With PBE, we obtain for rhombohedral Ba3YB3N6 (space group No. 166) a calculated VBM–CBM gap of 1.7 eV.

With r2SCAN, we obtain for the (101) surface plane of orthorhombic YRhAs (space group No. 62) a surface formation energy of 1.0 J m⁻².

With our DFT code (LDA), we obtain for Ge in −4% strained Si(001) in the presence of Te (Δμ = −0.35 eV) a surface free energy of 0.765 J m⁻², a distance to the nearest phase boundary of 0.55 eV and a segregation energy (E_segr) of -0.0273 eV.

With our DFT code (PBE-D4), we obtain for CHA-type AlPO4 with Cd and a proton an Eb(NH3) of 141 kJ/mol, an Eb(H2O) of 78.3 kJ/mol, an Eb(PH3) of 84.5 kJ/mol and a maximum diameter of a sphere that can diffuse through of 2.9 Å.

With HSE06+D3, we obtain for Li3LaBi2 (space group P-3m1) a net magnetic moment μ of 0.0 μB/atom.

Calculations on ZnSe (dopant: Ag, doping density: 10^17/cm³, growth: 800 °C at anion share 0) with VASP (PBEsol with hybrid band edges) yield a base-10 logarithm of the hole concentration per cm³ of 10.62, a log10 of the solubility limit in cm⁻³ of 14.80 and a supersaturation expressed as a chemical potential difference of 0.481 eV.

Calculations on trigonal Co3BeSi2 (space group No. 164) with PBE yield a formation energy per atom of -0.5 eV atom⁻¹.

With r2SCAN, we obtain for rhombohedral ScZrN2 (space group No. 166) a volume per atom of 12 Å³/atom.

Calculations on monoclinic PtO2N2Cl6 (space group No. 14) with r2SCAN+rVV10 yield a ρ_calc of 3.56 g/cc, a signed distance to the hull of all other phases (positive above) of -16 meV per atom and a cohesive energy per atom of 3.08 eV atom⁻¹.

Calculations on triclinic CaZnSi3O8 (space group No. 2) with r2SCAN yield a formation energy per atom of -2.9 eV atom⁻¹.

With r2SCAN, we obtain for the (100) surface plane of monoclinic ZrNF (space group No. 14) a valence band maximum below the vacuum level of 5.6 eV.

Calculations on rhombohedral LiMg2TcH6 (space group No. 148) with HSE06 yield a calculated minimum direct energy gap of 3.76 eV.

Calculations on orthorhombic BaCaNi2Si2 (space group No. 26) with r2SCAN yield a calculated VBM–CBM gap of 0.0 eV.

Calculations on BaPdAs (space group P63/mmc) with r2SCAN yield a ρ_calc of 6.73 g/cc, a signed distance to the hull of all other phases (positive above) of -58 meV per atom, a cohesive energy per atom of 4.06 eV atom⁻¹ and a density of states at the Fermi level of 0.62 per eV per atom.

Calculations on monoclinic RaCu2S2 (space group No. 12) with r2SCAN yield a volume per atom of 21 Å³/atom.

Calculations on hydrogen in an interstitial position in tetragonal TiCoGa4Al (space group No. 123) with BEEF-vdW yield a H–host binding energy for a single guest atom of -0.98 eV, a ΔV_rel(H_i) of 3.3 Å3 and a M_tot(host cell + one H atom) − M_tot(host cell) of 0.00 μ_B.

Calculations on SrCaSi2N4 (space group I-4) with r2SCAN yield a net magnetic moment μ of 0.0 μB/atom.

Calculations on orthorhombic BeCN2 (space group No. 57) with HSE06 yield a calculated minimum direct energy gap of 2.56 eV.

Calculations on half-Heusler TiNiSn (space group F-43m) with r2SCAN+rVV10 yield a ρ_calc of 7.33 g/cc, a signed distance to the hull of all other phases (positive above) of -134 meV per atom and a cohesive energy per atom of 5.03 eV atom⁻¹. In the lab, it shows a density of 7.14 g/cm³ (AgAsMg type, powder, X-ray density).

Calculations on the (111) surface of VZn3 (space group Pm-3m) with PBE yield a surface formation energy of 1.7 J m⁻².

Calculations on tetragonal NaVTeO6 (space group No. 113) with r2SCAN+U yield a formation energy per atom of -1.7 eV atom⁻¹.

Calculations on the (111) surface plane of cubic RbPd2 (space group No. 227) with r2SCAN+rVV10 yield a surface formation energy of 0.7 J m⁻².

Calculations on 700-nm-thick Cd-containing Ga14In22N36 with a background doping of 1 × 10¹⁷ cm⁻³ with VASP (HSE06 on PBE+U geometries) yield a power conversion efficiency of 14.1 %.

With r2SCAN+rVV10, we obtain for orthorhombic Cs2PdCl2F2 (space group No. 65) a net magnetic moment μ of 0.0 μB/atom.